DFT results

formula, symmetry, case, theory, remark, ∫(ρ↑ − ρ↓) dV over the atom's Voronoi cell [electrons]
α-quartz SiO2, #154, "selenium atom occupying an oxygen lattice site, charge -1, spin 1/2, about C1 symmetry, nucleus: Si with 3 O at 1.67 to 1.69 Å and 1 Se at 2.43 Å, with the most spin", PBEsol on HSE06 geometries, this charge is never the stable one, 0.417
Si, -, "silicon interstitial neighboring an indium substitutional, charge 0, spin 1/2, about Cs symmetry, nucleus: Si with 6 Si at 2.46 to 2.80 Å and 1 In at 2.52 Å, part of the defect and with the most spin", r²SCAN on HSE06 geometries, probably depends on the cell's size, 0.156
4H-SiC, -, "carbon vacancy neighboring a boron atom occupying a carbon lattice site, 4H polytype, charge 0, spin 1/2, on the quasi-cubic site of C and the quasi-cubic site of C, about C1 symmetry, nucleus: Si with 3 C at 1.86 to 1.92 Å, 3.01 Å from the atom with the most spin", DD-PBE0 on HSE06 geometries, -, 0.099
polar orthorhombic HfO2, #29, "aluminum atom occupying a hafnium lattice site, charge +1, spin 1, about C1 symmetry, nucleus: O with 1 Al at 1.94 Å and 3 Hf at 2.14 to 2.39 Å, 2.68 Å from the atom with the most spin", r²SCAN on HSE06 geometries, "a lower, rearranged state exists; the electron may be partly the host's own", 0.051
beta-Si3N4, #176, "oxygen atom occupying a nitrogen lattice site neighboring a boron atom occupying a silicon lattice site, charge -1, spin 1/2, on the N site with 3 Si at a mean 1.74 Å, about C1 symmetry, nucleus: Si with 4 N at 1.71 to 1.80 Å and 1 B at 2.27 Å, 2.27 Å from the atom with the most spin", PBEsol on HSE06 geometries, this charge is never the stable one, 0.106